* RbO4Br (Pnma): hybrid DFT (HSE06) formation energy from the elements -0.35 eV per atom
* NiAl5, (110)-oriented film, approximately 8 Å thick, with Co on the outermost Al sites: hybrid DFT (HSE06) (remark: doubtful) work function Φ 4.10 eV
* (010) SrAg2GaSn surface (Imm2), 4.5 Å slab: DFT (PBEsol) average DOS within approximately ±0.2 eV of the Fermi level 0.582 states/eV per atom
* Cs2AlH5 (P4/mmm): SevenNet-l3i5 (machine-learned potential) volume per atom 20.3 Å³/atom
* Cs2K2HgAs2 (R-3m), neutral Hg-on-As antisite, 28-atom cell: DD-r2SCANH total magnetization of the cell 1 Bohr magnetons, maximum local spin moment 0.065 Bohr magnetons
* (010) SiGeO4 surface (Cmmm), 12.3 Å slab: DFT (PBEsol) mean NN distance 1.797 Å, slab thickness between the outermost nuclei 11.63 Å, separation of the closest pair of atoms 1.701 Å
* Ti3Rh2In3 (P-62m), point defect Hf_{Ti}, sublattice concentration 1/9: r2SCAN+D3(BJ) substitution energy E_sub -0.08 eV
* Ti2TaAl3 (Cmmm), neutral point defect V_{Al} (next to 4 Al, 4 Ta and 4 Ti), 36-site supercell: DFT (r2SCAN) average outward displacement of the defect's nearest neighbors -0.015 Å, largest displacement of a host atom 0.095 Å